The reaction HCOOH → O2CH* + H* (by O-H scission, opening one of the surface's Si-O bonds) on methylated a-SiO2 representing SiOCH, with surface densities of 2.8 nm⁻² for Si-CH3 and 1.4 nm⁻² for OH (1.45 nm² cell, gas at 10 Pa) was studied in transition-state theory on r2SCAN+rVV10 (remark: this method missed its lab check on sticking probabilities; one patch of a glass that a learned potential made; the product can fall back, so it assumes a further step that takes 1 s; the slab may have a lower form; with estimated vibrations), where its log10 of net reaction events per site per second at 150 °C, disregarding competing reactions equals -17.7, its log10 of net reaction events per site per second at 250 °C, disregarding competing reactions equals -17.1, its log10 of net reaction events per site per second at 350 °C, disregarding competing reactions equals -16.7 and its log10 of net reaction events per site per second at 450 °C, disregarding competing reactions equals -16.3.

Within transition-state theory on optB88-vdW//r2SCAN+rVV10, the reaction Ru(dmbd)(CO)3 → C9H9O3Ru* + H* (by C-H scission; Ru(dmbd)(CO)3 = tricarbonyl(2,3-dimethylbutadiene)ruthenium) at a full inhibitor layer of butylphosphonic acid (bound by BuPO3H2 → PC4H10O3* + ½ H2; 5.7 per nm²) on bare Ru(0001) (1.57 nm² cell, gas at 10 Pa) (remark: not checked against measurements; a structure isn't fully relaxed; a surface atom is drawn up, over an unknown barrier; from a constrained structure, not a true saddle; the final products' energy is unknown; the reference layer relaxed to a lower form; with estimated vibrations) is found to have a log10 of net reaction events per site per second at 150 °C, disregarding competing reactions of -87.5, a log10 of net reaction events per site per second at 250 °C, disregarding competing reactions of -71.3 and a log10 of net reaction events per site per second at 350 °C, disregarding competing reactions of -60.3.

Within transition-state theory on optB88-vdW//r2SCAN+rVV10, the reaction [C4H9O3P]H* + MoCl5 → [C4H9O3P]MoCl4* + HCl at a full inhibitor layer of butylphosphonic acid (bound by BuPO3H2 + OH* → PC4H10O3* + H2O; 5.4 per nm²) on amorphous Al2O3 with 7.2 OH per nm² (1.11 nm² cell, gas at 10 Pa) (remark: not checked against measurements; a chelated product may be lower; from a constrained structure, not a true saddle; one patch of a glass that a learned potential made; the reference layer relaxed to a lower form; the slab has a lower form; the true top may be higher; with estimated vibrations) is found to have a log10 of net reaction events per site per second at 250 °C, disregarding competing reactions of -11.7, a log10 of net reaction events per site per second at 400 °C, disregarding competing reactions of -9.6 and a log10 of net reaction events per site per second at 550 °C, disregarding competing reactions of -8.3.

The reaction [C6H5S]* + Mo(CO)6 → [C6H5S]Mo(CO)5* + CO at a full inhibitor layer of benzenethiol (bound by PhSH + NH2* → C6H5S* + NH3; 3.4 per nm²), less one molecule per cell, on NH2/NH-terminated amorphous Si3N4 (4.3 NH2/nm², 4.3 NH/nm²) (1.16 nm² cell, gas at 10 Pa) was studied in transition-state theory on r2SCAN+rVV10 (remark: not checked against measurements; from a constrained structure, not a true saddle; its edge-sharing tetrahedra may be unusually reactive; one patch of a glass that a learned potential made; the slab has a lower form; with estimated vibrations), where its log10 of net reaction events per site per second at 150 °C, disregarding competing reactions equals -22.1, its log10 of net reaction events per site per second at 250 °C, disregarding competing reactions equals -18.0 and its log10 of net reaction events per site per second at 350 °C, disregarding competing reactions equals -15.2.

The reaction BuCN → C5H8N* + H* (by C-H scission; BuCN = pentanenitrile) on clean W(110) surface (1.13 nm² cell, gas at 10 Pa) was studied in transition-state theory on rev-vdW-DF2//r2SCAN+rVV10 (remark: this method missed its lab check on sticking probabilities; assumes that the H is carried off), where its log10 of net reaction events per site per second at 150 °C, disregarding competing reactions equals 4.3, its log10 of net reaction events per site per second at 250 °C, disregarding competing reactions equals 4.4, its log10 of net reaction events per site per second at 350 °C, disregarding competing reactions equals 4.4 and its log10 of net reaction events per site per second at 450 °C, disregarding competing reactions equals 4.3.